{"formula": "bare NiO(100)", "case": "etch step COF2(g) → COF (on 1 Ni and 1 O) + F (on 2 Ni), with the surface's Ni-O parted (COF2 breaking its C-F bond), 1.38 nm² cell", "xc": "rev-vdW-DF2//r²SCAN+rVV10", "remark": "not checked against measurements; a higher saddle may lie on the way; a lower path may exist; no Hubbard U; the path starts from an adduct; the saddle covers only a later part of the step; the saddle covers only part of the step; the saddle may be that of another motion", "activation barrier relative to the adsorbed state [eV]": 0.33, "transition state energy with respect to the separated reactants [eV]": -0.52, "reverse activation energy [eV]": 0.16}